Computed values

- gas-phase dissociative electron attachment e⁻ + SnEtCl → SnCl⁻ + C2H5: B2GP-PLYP-D3(BJ)//ωB97X-D3(BJ) (remark: not checked against measurements) 0 K thermochemical limit for the reaction 0.85 eV
- Ca-alloyed BaTiO3 perovskite with 4 Ca on the Ba sublattice per 8 formula units, single quasirandom configuration, fully relaxed at zero pressure: r²SCAN+rVV10 (remark: not checked against measurements; the perovskite cell's tilts and polarity may come from its cation order) ΔE vs. 0.5 BaTiO3 (perovskite) + 0.5 CaTiO3 (perovskite) 168.8 meV per formula unit